Computed values

HISS run on O vacancy in the vicinity of the a-InGaZnO4/a-SiO2 interface (model no. 2), 0.4 Å into the amorphous SiO2 from interface 1, at a site bonded to 2 In + 1 Si (remark: one site in one model; includes a wider rearrangement of the stack; the same calculation in HSE06 missed its lab check) finished: trap energy ET − EV for the +2/0 transition, with respect to the a-InGaZnO4 valence band = 2.11 eV
RPBE//rev-vdW-DF2 run on reaction Ru(dmbd)(CO)3(g) + 15 H2O(g) → Ru(s) + 9 CO2(g) + 20 H2(g), dmbd: 2,3-dimethylbutadiene (remark: this method missed its lab check, putting depositions too far uphill) finished: electronic energy of reaction = 5.98 eV, thermodynamic driving force as ΔG of reaction at 200 °C, each gas at 1 bar = -4.05 eV, thermodynamic driving force as ΔG of reaction at 300 °C, each gas at 1 bar = -5.40 eV, thermodynamic driving force as ΔG of reaction at 400 °C, each gas at 1 bar = -6.80 eV
rev-vdW-DF2 run on N_O defect in a free-standing BiOCl monolayer (remark: one charge is never the lowest in HSE06 (negative U); such values missed their lab check) finished: (0/-1) CTL above the VBM = 0.37 eV, (0/-1) CTL below the CBM = 2.38 eV, (0/-1) charge transition level relative to the vacuum level = -7.29 eV
HSE06 run on Si DB backed by three Si atoms near the Si(001)/HfO2 interface, 0.7 Å into the Si from interface 2, the lower (001) face of Si against HfO2, total charge 0, reaction: Si• + H2O → Si-OH + H (remark: one path at one site in one model; the molecule starts bonded to another atom; the released atom ends up bonded, not free; an end point may not be fully relaxed; the path dips below its end; not checked against measurements) finished: energy change of the reaction (products minus reactants) = -0.34 eV